Computed values

## ZrSiO4 (I41/amd), F on O's site, charge 0, spin 1/2, about Cs symmetry, nucleus: Si with 4 O at 1.62 to 1.63 Å, 3.54 Å from the atom with the most spin
r²SCAN on HSE06 geometries results
remark: this charge is never the stable one; the isotropic part lacks core polarization
isotropic HFCC of ²⁹Si: -9.85 MHz
axial spin-dipolar term b of the ²⁹Si A-tensor (A∥ = a$_{iso}$ + 2b): -0.67 MHz

## Si(CH$_3$)$_3$(N(CH$_3$)$_2$) + GeH$_4$ → SiH(CH$_3$)$_2$(N(CH$_3$)$_2$) + GeH$_3$CH$_3$ (gas phase, ligand exchange)
transition-state theory with Eckart tunneling on r²SCAN-D4//ωB97X-D3(BJ) results
remark: not checked against measurements
log₁₀ of the rate coefficient in cm³ molecule⁻¹ s⁻¹ at 100 °C in the high-pressure limit: -57.4
log₁₀ of the rate coefficient in cm³ molecule⁻¹ s⁻¹ at 200 °C in the high-pressure limit: -48.3
log₁₀ of the rate coefficient in cm³ molecule⁻¹ s⁻¹ at 300 °C in the high-pressure limit: -42.4
log₁₀ of the rate coefficient in cm³ molecule⁻¹ s⁻¹ at 400 °C in the high-pressure limit: -38.1

## OH* on Si-terminated IrSi(011) (b < a < c) at a preadsorbed Si coverage of 15.3 nm⁻², cell cross-section 1.57 nm^2
RPBE//rev-vdW-DF2 results
remark: the same calculation in rev-vdW-DF2 missed its lab check on clean surfaces; the layer is metastable
energy of formation from H$_2$O(g) and H$_2$(g): -1.14 eV
ΔΔE_ads vs. clean surface (positive = weaker binding): -0.17 eV

## amorphous InZnO_x (In/Zn = 1/1), In atom (bonded to 5 O at 2.05 to 2.58 Å), no defects, quench #7
r²SCAN with semicore states results
remark: such values missed their lab check, which had only other elements; a learned potential made the glass
C_Q(¹¹⁵In): -172 MHz

## rutile GeO$_2$ (P42/mnm) containing 2.2×10²¹ cm⁻³ substitutional F on O sites (3.12% site fraction), periodically repeated neutral dopants, lattice constants fixed at the undoped r2SCAN values, no SOC
LAK on r²SCAN geometries results
remark: not checked against measurements
rigid-band Fermi level above the CBM of the pristine host at the same electron density: 1.546 eV
Fermi-level DOS of the undoped crystal in the rigid-band approximation (RBA) at the same electron density n: 3e+21 per eV per cm³

## monoclinic HfO$_2$, Lu-for-Hf substitution neighboring a Lu-for-Hf substitution (Lu$_{\mathrm{Hf}}$–Lu$_{\mathrm{Hf}}$), total magnetic moment 1 μB for q = -1 and 0 μB for q = -2, metastable configuration at q = -2
HISS results
remark: one charge is never the lowest (negative U); the pair isn't bound at some charges; the host also self-traps holes; such barriers missed their lab check, and real ones can be far lower
nonradiative hole capture barrier in the Marcus approximation, charge state -2 before capture: 0.00 eV

## bare β-Si3N4(0001), band of the C-C stretch of CH3 bonded to C (mixed with the rock of CH3 bonded to C; the highest in wavenumber of 3 such; 4 modes per cell) at the reacting site after the step Hf(NEtMe)4 → Hf(NEtMe)3* + NEtMe*, 1.5 nm² cell
PBEsol results
remark: not checked against measurements; the product may have lower forms
per-cell infrared absorption intensity for light polarized normal to the surface: 3.9 km/mol

## one Hf atom on free-standing single-layer 1H-MoS$_2$ with a lone substitutional Re on one Mo position
RPBE on r²SCAN+rVV10 geometries results
remark: the same calculation in r2SCAN+rVV10 missed its lab check; a lower state that displaces an atom of the sheet isn't counted
binding energy at the most stable site, relative to the free atom (positive = bound): 3.59 eV
most favorable site energy, adatom on the perfect sheet as reference: -1.66 eV

## ordered Hf$_{0.5}$Zr$_{0.5}$O$_2$ (Pc), Al-for-Hf substitution neighboring a La-for-Zr substitution (Al$_{\mathrm{Hf}}$–La$_{\mathrm{Zr}}$), polar orthorhombic, layer-by-layer Hf/Zr ordering on (001), defect charge -1, total spin 1/2, defect point group ≈ C1
HSE06 results
remark: this charge is never the stable one
summed spin population Σρ(Al): -0.01 electrons
summed spin population Σρ(Hf): 0.00 electrons
summed spin population Σρ(La): 0.01 electrons
summed spin population Σρ(O): 1.02 electrons
summed spin population Σρ(Zr): -0.02 electrons

## amorphous In-Ga-Zn oxide (In:Ga:Zn = 5:1:3), O atom (bonded to 3 In and 1 Zn; 3.97 Å from the defect) at an O vacancy holding two H (charge 0; as two H on metals; the missing O was bonded to 2 In, 1 Ga and 1 Zn; nearest metals Zn at 2.1 Å, Ga at 2.1 Å, In at 2.2 Å, In at 2.3 Å and In at 3.4 Å)
r²SCAN results
remark: such values missed their lab check; a learned potential made the glass
C_Q (e²qQ/h) of ¹⁷O: 2.09 MHz
electric field gradient asymmetry parameter: 0.73

## c-BN:Sn (F-43m) with Sn_B on 1.56% of B sites, 1.3×10²¹ cm⁻³, periodically repeated neutral dopants, lattice constants fixed at the undoped r2SCAN values, no SOC
r²SCAN results
remark: the same calculation in HSE06 missed its lab check
E$_F$ − E$_V$: 5.356 eV
electron optical effective mass: 0.439 m_e
intraband plasma frequency: 2.04 eV

## rutile O$_2$Ti (P4$_2$/mnm), Mn-for-Ti substitution (Mn$_{\mathrm{Ti}}$), charge -2, spin 5/2, about D2h symmetry, nucleus: Ti with 6 O at 1.87 to 1.99 Å, 3.56 Å from the atom with the most spin, mean of 4 alike
r²SCAN on HSE06 geometries results
remark: not checked against measurements
⁴⁷Ti quadrupolar coupling constant: -26.1 MHz

## the aqueous cleavage of the Si-O bond of Si(OH)2F-OSi(OH)3 (a cluster model of SiO2) by HF, 1 further explicit water, etchant at 1 mol/L, associative path
r²SCAN-D4/SMD//B3LYP-D4 results
remark: this method missed its lab check
activation free energy at 25 °C (largest rise from the reactants or any earlier minimum): 45.5 kJ/mol
log10 of the Eyring rate constant per bond (s⁻¹) at 25 °C and 1 M etchant: 4.8

## amorphous Ga-Zn oxide (Ga:Zn = 5:1), Ga atom (neighbours O at 1.89, 1.95, 1.95, 1.99 and 2.02 Å; nearest metal Ga at 2.92 Å; 1.82 Å from the defect) at an O vacancy (charge +2; the missing O was bonded to 3 Ga; nearest metals Ga at 1.8 Å, Ga at 1.9 Å, Ga at 2.6 Å, Ga at 3.2 Å and Ga at 3.3 Å)
r²SCAN ΔSCF results
remark: not checked against measurements; a learned potential made the glass; includes a lasting rearrangement of the glass; without the cell's charged background, about 0.2 eV higher per unit of positive charge
Ga 2p core-level shift (CLS) from the mean Ga binding energy in the pristine film: 0.37 eV

## B at an interstitial site in the Σ3(111)[1-10] symmetric tilt grain boundary of bcc Mo, B at one atom per 0.17 nm² of GB, loading along the GB normal at 0 K, no Poisson relaxation, 30-site bicrystal cell, narrowest dimension 4.5 Å, GB separation 14 Å, strain from clean bicrystal length L$_0$, σ > 0 in tension
PBEsol results
remark: not fully relaxed
normal stress σ at a strain of 24%: 22.4 GPa
normal stress σ at a strain of 27%: 22.6 GPa

## amorphous mixed oxide of indium, gallium and zinc in the atomic proportions 2:3:1, O atom (bonded to 1 In and 2 Ga; 2.84 Å from the defect) at an O vacancy holding one H (charge -1; as H on metal; the missing O was bonded to 1 In, 2 Ga and 1 Zn; nearest metals Ga at 1.6 Å, Ga at 1.8 Å, Zn at 2.5 Å, In at 2.8 Å and Ga at 3.3 Å)
r²SCAN results
remark: such values missed their lab check; a learned potential made the glass; metals trap two of the electrons, and in HSE06 such forms are almost never as stable as charge +1
C_Q (e²qQ/h) of ¹⁷O: 5.02 MHz
electric field gradient asymmetry parameter: 0.43

## α-cristobalite SiO2(101) with 4.9 single silanols per nm², reaction O-InMe2* + tBuOH → O-InMe(OtBu)* + CH4 (co-reactant's ligand exchange; following O-H* + InMe3 → O-InMe2* + CH4; the grafted In is bonded to one O and one OH of the surface), 1.63 nm² cell
transition-state theory on r²SCAN+rVV10 results
remark: this method missed its lab check on barriers
log10(k$_f$/s⁻¹) at 100 °C starting from the adsorbed pre-reaction complex: -1.6
log10(k$_f$/s⁻¹) at 200 °C starting from the adsorbed pre-reaction complex: 1.5
log10(k$_f$/s⁻¹) at 300 °C starting from the adsorbed pre-reaction complex: 3.6
log10(k$_f$/s⁻¹) at 400 °C starting from the adsorbed pre-reaction complex: 5.1

## GaInO$_4$Zn (P2/m), Li-for-Zn substitution neighboring a Li-for-Zn substitution (Li$_{\mathrm{Zn}}$–Li$_{\mathrm{Zn}}$), cation-ordered structure, total magnetic moment 1 μB for q = -1 and 0 μB for q = -2
HISS results
remark: the pair isn't bound at some charges; the carrier changes its orbital on the way; such barriers missed their lab check, and real ones can be far lower
electron capture barrier E$_b$ (classical, CCD, initial charge state q = -1): 0.04 eV
nonradiative electron capture barrier in the Marcus approximation, charge state -1 before capture: 0.03 eV
nonradiative hole capture barrier in the Marcus approximation, charge state -2 before capture: 0.00 eV

## tetragonal SrTiO3 (I4/mcm), Os on Ti's site, net spin 0 μB at charge +4 and 1 μB at charge +3
r²SCAN results
remark: depends on the cell's size; may include a distortion of the host itself
configuration-coordinate difference ΔQ between the q = +4 and q = +3 equilibrium geometries: 1.58 amu^½ Å
max. atomic displacement, +4/+3: 0.06 Å

## the reaction SiHI2* → SiI2* + H* on Si-terminated Mo3Si(110) precovered with 14.8 N per nm², 1.35 nm² cell
rev-vdW-DF2 results
remark: this method missed its lab check on clean surfaces' barriers; the layer has a lower arrangement that the search missed; the surface itself rearranges; counts from the reactant's rearranged layer; the top may be too high, as its layer is in a higher form than the reactant's; may include a further rebuilding of the surface
transition-state energy relative to that on the clean surface, both referenced to the gas phase: 0.94 eV

## amorphous GaZnO_x (Ga/Zn = 1/1), O atom (bonded to 2 Ga and 2 Zn; to 2 Ga and 1 Zn without the defect; 2.49 Å from the defect) at an O vacancy holding one H (charge -1; as H on metal; the missing O was bonded to 2 Ga and 1 Zn; nearest metals Zn at 1.7 Å, Ga at 1.9 Å, Zn at 2.5 Å, Zn at 3.0 Å and Ga at 3.1 Å)
LAK on r²SCAN geometries results
remark: such values missed their lab check; a learned potential made the glass; metals trap two of the electrons; includes a lasting rearrangement of the glass
C_Q (e²qQ/h) of ¹⁷O: 1.66 MHz

## c-Si, F interstitial neighboring the O interstitial (F$_{\mathrm{i}}$–O$_{\mathrm{i}}$), net spin moment: 0 μB for charge +1, 1 μB for charge 0
DD-r²SCAN results
remark: one charge is never the lowest (negative U); such values missed their lab check
reorganization energy in charge state +1, from the optimized geometry of charge state 0: 0.55 eV
dimensionless Huang–Rhys coupling constant S for the defect relaxing in charge state +1 from its charge 0 geometry: 13
effective phonon energy at charge +1, +1/0 configuration coordinate: 41 meV
effective phonon energy at charge 0, +1/0 configuration coordinate: 21 meV
emission FWHM at 0 K for hole capture in charge state 0: 0.20 eV

## Si vacancy near the interface of a HfO$_2$/SiO$_2$ stack on Si(110), 4.4 Å into the Si from interface 4, the lower (110) face of Si against SiO2, at a site bonded to 4 Si
HISS results
remark: one site in one model; a nearby site is lower; a lower state of another sort isn't counted; a broken-symmetry spin state; the same calculation in HSE06 missed its lab check
effective U for charge state +1: 0.52 eV
effective U for charge state 0: 0.88 eV
effective U for charge state -1: 0.43 eV

## the reaction Al(CH3)2(Cp)* → Al(CH3)2* + (Cp)* on Al-terminated NiAl(100)
r²SCAN+rVV10//rev-vdW-DF2 results
remark: the same calculation in rev-vdW-DF2 missed its lab check; an adsorbate's ring lies on the surface, and has nearly left its metal; no saddle was found on the path
forward barrier on the proposed reaction coordinate, measured from the adsorbed reactant: 0.11 eV

## iodine loss from adsorbed SiI$_2$CH$_3$ (SiI$_2$CH$_3$* → SiICH$_3$* + I*) on the Si/Ti-terminated C54-TiSi$_2$(131) slab with bulk axes a < b < c
rev-vdW-DF2 results
stretched Si-I bond length in the TS geometry (bond breaking): 3.22 Å
ν‡ (magnitude of the imaginary frequency, fixed slab): 61 cm-1
Bader charge on the adsorbate in the transition state (net): -0.78 e
ZPVE correction to the forward barrier height: -0.01 eV

## uncovered (111) face of rhodium, band of the antisymmetric deformation of CH3 bonded to two Rh (the lower in wavenumber of 2 such; one mode per cell) at the reacting site after the step OMe* → O* + CH3* (earlier: OMe is adsorbed alone), supercell cross-section 1.0 nm²
r²SCAN+rVV10 results
remark: not checked against measurements; the product may have lower forms
per-cell infrared absorption intensity for light polarized normal to the surface: 0.1 km/mol

## amorphous mixed oxide of indium, gallium and zinc in the atomic proportions 1:1:4, Zn atom (bonded to 4 O at 1.92 to 2.08 Å), no defects, quench #5
LAK on r²SCAN geometries results
remark: such values missed their lab check; a learned potential made the glass
⁶⁷Zn quadrupolar coupling constant C_Q: 27.9 MHz

## greenockite (CdS), Pd-for-Cd substitution (Pd$_{\mathrm{Cd}}$)
DD-RSH-CAM results
highest stable charge state: 1 e
minimum stable charge q$_{min}$: -1 e

## wurtzite AlN(0001) capacitor with short-circuited Pt(111) electrodes, 8 cation planes thick, fcc Pt strained to fit the film, single domain, with 1/3 O added for each outermost cation at its top interface, polarized toward the top interface
RPBE on r²SCAN+rVV10 geometries results
remark: not checked against measurements; an electrode reconstructed; an interface reacted; an electrode reconstructed in the reference capacitor; includes any change in the interface's reconstruction
excess-oxygen formation energy at the initially stoichiometric interface (uncorrected, chemical potential set by O$_2$ at 0 K): -1.08 eV per O added

## (110) NiF$_2$, reaction Ni(OCH3)* + F* + Si(CH3)3(OCH3)(g) → Ni(OCH3)2* + SiF(CH3)3(g) at a top Ni atom (originally bonded to 5 F), 1.20 nm^2 surface supercell
HSE06-D3(BJ)//r²SCAN+rVV10 results
remark: not checked against measurements
reaction energy of ligand uptake: -0.29 eV

## gaseous Cr(CO)4(PMe3), name: tetracarbonyl(trimethylphosphine)chromium
binary-encounter-Bethe (BEB) theory on Hartree-Fock orbitals with an ωB97M-V threshold results
remark: not checked against measurements; its ionization threshold is unsure
peak total electron-impact ionisation cross-section: 25.5 Å²
electron energy E$_{max}$ at peak ionization cross section: 87 eV

## the transition state of the gas-phase ligand exchange HfF4 + SiCl(CH3)3 → HfClF3 + SiF(CH3)3, singlet path
ωB97X-D3(BJ) results
breaking Hf–F bond length: 2.09 Å
Mayer bond index of the breaking Hf···F bond: 0.48
breaking Si–Cl bond length: 2.50 Å
Mayer bond index of the breaking Si···Cl bond: 0.48
incipient Hf–Cl bond distance: 2.50 Å
Mayer bond index for the forming Hf-Cl bond: 0.63